Computed values

Formula & Symmetry & Theory & Bulk modulus [GPa] \\
\hline
Rb4PbO3 & Pbca & r²SCAN+rVV10 & 26 \\